Q: What does r2SCAN give for MnAu₃ (I4/mmm)?
A: The CIELAB lightness L* is 81, the CIELAB a* is 0.00, the CIELAB b* is 3 and the metric chroma C*_ab is 3.

Task: estimate the r2SCAN result for LaMgMnGe₂ (I4̄m2).
Answer: atomic volume 20.9 Å³/atom

Q: What does r2SCAN+U give for NaCaCeBr₆ (P3̄1c)?
A: The enthalpy of formation is -2.15 eV atom⁻¹.

Q: What does r2SCAN+U give for NaLiCuF₄ (Imma)?
A: The Cu–F nearest-neighbor distance is 1.88 angstrom, the Li–F nearest-neighbor distance is 1.92 angstrom and the Na–F nearest-neighbor distance is 2.16 angstrom.

Task: estimate the r2SCAN shifted to the HSE06 gap result for Ra2LaSbO6 (Fm-3m).
Answer: long-wavelength refractive index 1.96, electronic part of the relative permittivity (ε_el) 3.86, real refractive index (589 nm) 2.00, ν_d 43, photon energy hν at the 1 per micron onset of direct absorption 6.04 eV and theoretical E_onset − E_g 0.57 eV

Q: What does r2SCAN give for YAgAuIn (F4̄3m)?
A: The enthalpy of formation is -0.60 eV atom⁻¹.

Q: What does r2SCAN give for YCo₄Zn₈ (I4/mmm)?
A: The m(Co) is 1.55 μ_B.

Task: estimate the r2SCAN+rVV10 result for La₂YScSb₄ (P2/m).
Answer: absorption cross section per particle volume (C_abs/V) for a small sphere immersed in water, 400 to 700 nm 12 μm²/μm³ and absorption cross section per particle volume (C_abs/V) for a small sphere immersed in water, 700 to 1350 nm 4.8 μm²/μm³

Q: What does r2SCAN give for Ag₆Zn₂Al₃ (R3̄m)?
A: The ε_2^inter(3 eV) is 6.1 and the ε_2^inter(5 eV) is 3.1.

Task: estimate the r2SCAN+U result for NaCrV₂O₇ (C2).
Answer: conduction-band density-of-states effective mass 7.9 m_e, conduction-band effective DOS at 300 K 5.6e+20 per cm³, energy difference from the first conduction band to the next with the same spin 0.06 eV, effective mass of holes 6.2 m_e, density of states effective mass of holes 6.0 m_e and effective density of states at the valence band edge at 300 K 3.7e+20 per cm³

Q: What does r2SCAN give for La₂AgAl₃ (Cm)?
A: The mean La Bader volume is 24.4 Å^3, the mean Ag Bader volume is 27.5 Å^3 and the mean Al Bader volume is 22.6 Å^3.

Q: What does r2SCAN give for Ca₄RuIn (C2/c)?
A: The unscreened plasma frequency is 2.42 eV, the RMS Fermi velocity is 4.01 ×10⁵ m/s, the figure of merit ρ_0λ is 35.8 ×10⁻¹⁶ Ω m², the smallest principal plasma frequency is 1.41 eV, the largest principal value of ω_p is 3.61 eV and the ρλ product along the best axis is 17.0 ×10⁻¹⁶ Ω m².